compound; space group; case; theory; remark; result
In₄Ga₃As₇; P1, #1; neutral missing In atom (site 3 of 4), 28 atoms/cell; DFT (r2SCAN); -; "avg. 1NN radial relaxation around the defect (+ outward, − inward) -0.299 angstrom; maximum change in position of a host atom 0.383 angstrom"
Mg₄Zn₃; P6/mmm, #191; neutral interstitial He, 42-atom supercell, Zn-rich conditions; DFT-PBEsol; -; formation energy 1.7 eV
SnSi₅C₆; P4̄m2, #115; neutral interstitial H, supercell size: 48 atoms, reference: pure elements; DFT (LDA); doubtful: it includes the strain energy of another functional's geometry; formation energy 1.7 eV
KGa; Pnma, #62; -; DFT-PBEsol; -; "lattice constant a 9.895 angstrom; b lattice parameter 4.463 angstrom; cell length c 6.368 angstrom; density 2.570 g/cc; avg. NN distance rNN 2.955 angstrom; shortest interatomic distance 2.411 angstrom"
HfTi₃C₂N₂; P4/mmm, #123; neutral missing N atom (next to 6 Ti), supercell size: 32 atoms, reference: pure elements; DFT (r2SCAN); -; formation energy 2.7 eV
Sr₂PdNiAs₄; Amm2, #38; -; DFT-PBEsol; -; V/N 20 A^3/atom
GeCr₂VSe₄S₂; P1, #1; -; BEEF-vdW; doubtful: it includes the strain energy of another functional's geometry; formation energy from the elements -0.5 eV per atom
Ni2Sn3; R-3c; -; DFT-PBEsol; -; formation energy from the elements -0.2 eV per atom
Zr₂TiAl; Fm3̄m, #225; (110) slab, 4.8 Å thick; hybrid DFT (HSE06); doubtful: it includes the strain energy of another functional's geometry; E_surf 1.8 J m-2
Ir₈Cu; I4/mmm, #139; -; PET-OMAD-S (machine-learned potential); without LO-TO splitting; maximum zone-center phonon frequency (no LO-TO splitting) 200 cm⁻¹
TaNb6; I4/mmm; (100) surface, 8.2 Å film; HISS; -; work function φ 3.5 eV
LaZrTaN3; P21/m; P substituting for N (4-fold site), 1 in 12; optPBE-vdW; -; DOS near EF (about ±0.4 eV) 0.340 states/eV per atom
Fe₃PtNi₄; Cmmm, #65; -; hybrid DFT (HSE06); -; magnetization M 1.6 Bohr magnetons per atom
TlCNS; Pbcm, #57; (010) slab, 10.0 Å thick; hybrid DFT (HSE06); -; conduction band minimum below the vacuum level 3.2 eV
Sr₂Pt₄Ga₃As; C222, #21; Ni-on-Pt substitution (site 1 of 3), on 1 of 12 sublattice sites; PET-OMat-S (machine-learned potential); doubtful; ΔE_sub 1.0 eV
Sr₂Rh₃Sn; R3̄m, #166; neutral Sn on the Rh site, supercell size: 24 atoms, reference: pure elements; SG4; doubtful: it includes the strain energy of another functional's geometry; formation energy -0.5 eV
Ca₃Al₃Si₂SbO₁₄; P321, #150; N-on-O substitution (next to 1 Al and 1 Si), on 1 of 42 sublattice sites; hybrid DFT (HSE06); -; "computed width of the largest electronic gap close to EF 3.099 eV; computed E_gap (HOMO-LUMO) 3.099 eV; total magnetic moment per cell 1 Bohr magnetons; largest local magnetic moment (spin contribution) 0.599 Bohr magnetons"
MgNi2Ga; P4/mmm; (110) surface, 8.3 Å film; DFT (r2SCAN); doubtful; DOS near EF (about ±0.2 eV) 0.462 states/eV per atom
Hf3Se4; C2/m; (110) surface, 13.7 Å film; r2SCAN+SOC; -; work function φ 4.1 eV
Fe₆Al₂B; P6̄2m, #189; neutral missing Fe atom (13-fold site), supercell size: 27 atoms, reference: pure elements; r2SCAN+rVV10; doubtful: it includes the strain energy of another functional's geometry; formation energy 1.7 eV
double perovskite Rb₂NaInF₆; -; Mg-on-Na substitution, on 1 of 4 sublattice sites; DFT-PBEsol; doubtful; "total magnetic moment per cell 0.379 Bohr magnetons; largest local magnetic moment (spin contribution) 0.020 Bohr magnetons"
Ti5VRh6; Immm; -; DFT-PBEsol; -; V/N 14 A^3/atom
TaSe₂; P6̄m2, #187; vanadium-on-Ta substitution (site 1 of 3), on 1 of 12 sublattice sites; DFT (r2SCAN); doubtful: it includes the strain energy of another functional's geometry; ΔE_sub -0.3 eV
InBP₂; P3m1, #156; (112̄0) slab, 7.2 Å thick; PBEsol+D3; -; ionisation energy 5.0 eV
WSTe; -; neutral W on the Te site in a sheet, 48 atoms/cell; hybrid DFT (HSE06); -; "computed width of the largest electronic gap close to EF 0.777 eV; computed E_gap (HOMO-LUMO) 0.777 eV; total magnetic moment per cell 2 Bohr magnetons; largest local magnetic moment (spin contribution) 1.346 Bohr magnetons"
MgAg₂GeO₄; I4̄, #82; -; vdW-DF-C09; doubtful: the gap is so narrow that the bands may be inverted; hole effective mass (harmonic mean over directions) 2.583 m₀
ZrTiCSe; P6₃mc, #186; neutral interstitial Ti, 32 atoms/cell; DFT (r2SCAN); -; DOS near EF (about ±0.4 eV) 0.371 states/eV per atom
Ir₃RhAl₄; I4/mmm, #139; (100) slab, 6.3 Å thick; r2SCAN+SOC; -; work function φ 5.0 eV
SrCu₇O₁₂; Im3̄, #204; -; r2SCAN+rVV10; -; DOS near EF (about ±0.4 eV) 0.425 states/eV per atom
Ru₂RhPt; P4mm, #99; -; DFT (r2SCAN); -; formation energy from the elements 0.0 eV per atom
La₂Cr₂CSi₂; I4/mmm, #139; (100) slab, 9.9 Å thick; hybrid DFT (HSE06); -; "DOS near EF (about ±0.2 eV) 0.334 states/eV per atom; electron spin polarization in an energy window around EF -25.44 %; largest local magnetic moment (spin contribution) 2.388 Bohr magnetons"
PbSnO₃; R3̄, #148; Bi-on-Sn substitution, on 1 of 8 sublattice sites; MACE-MPA-0 (machine-learned potential); doubtful: it relaxed to a cell whose proportions differ from the given one's by over 8%; ΔE_sub 2.2 eV